Simulation summary

| Formula | Symmetry | Case | Method | Remark | d_min(Na–Se), q = +1 [Å] | Na displacement from the ideal lattice site, charge state +1 [Å] | d_min(Na–Se), q = 0 [Å] | Na displacement from the ideal lattice site, charge state 0 [Å] | d_min(Na–Se), q = -1 [Å] | Na displacement from the ideal lattice site, charge state -1 [Å] |
|---|---|---|---|---|---|---|---|---|---|---|
| MgSe8Zn7 | F-43m | substitutional sodium on the zinc site (NaZn), ordered alloy, 24g site, 4 Se neighbours at a mean 2.46 Å | DD-RSH-CAM | this charge state isn't settled | 2.56 | 0.78 | 2.66 | 0.14 | 2.63 | 0.03 |